DFT results

Within r2SCAN+U, Li2MoO3 in C2/m, #12 is found to have a volume of 9.3 Å³ per atom.